1. Gd2Cs3Cl9 in R-3c: r²SCAN+rVV10 energy above hull 1 meV/atom, cohesive energy 4.22 eV/atom, density 3.88 g/cm³
2. Mg2BeCl6 in C2/c: r²SCAN+rVV10 energy above hull 94 meV/atom, cohesive energy 3.67 eV/atom, density 2.04 g/cm³
3. CsBe2P3O10 in C2/c: r2SCAN meta-GGA energy above hull 0.0 meV/atom, cohesive energy 5.56 eV/atom, density 3.03 g/cm³
4. ZnCdS2 in R3m: r2SCAN meta-GGA energy above hull 36 meV/atom, cohesive energy 2.97 eV/atom, density 4.49 g/cm³